Simulation summary

With HSE06, we obtain for the neutral point defect Ga_{i} in TiMnGaC [P63mc] (32-atom cell) (remark: doubtful) a net spin magnetization integrated over the cell of 22.67 μB.